First-principles data

UScS4 in C2/m, monoclinic by r²SCAN+rVV10 → average volume per atom 25 Å^3/atom